Simulation summary

Formula  Symmetry  Case  Theory  Remark  Formation energy relative to the most stable Ni site in the extreme Cu-rich limit, where a native defect has zero formation energy [eV]  Formation energy relative to the most stable Ni site in the extreme Al-rich limit, where a native defect has zero formation energy [eV]  Formation energy relative to the most stable Ni site, at the midpoint of the chemical potential range [eV]
CuAl2 (copper dialuminide)  I4/mcm, no. 140  nickel-for-copper substitution  r2SCAN  not checked against measurements  0.00  0.00  0.00
CuAl  C2/m, no. 12  nickel-for-aluminum substitution, 4i Wyckoff site of Al, closest atom Cu at a distance of 2.50 Å, unit cell with β = 125°  r2SCAN  not checked against measurements  1.62  2.52  2.07